Calculated properties

At the DFT-HSE06 level, the silicon atom hopping along the O-Si⁴⁺-O linkage in model A of the amorphous SiO2 network (around site 21, Si-O-Si bond angles of 125° and 130°) shows a formation energy with respect to the atom in crystalline silicon of 3.32 eV, a reaction energy of the hop of 0.410 eV and a hopping barrier of 0.88 eV.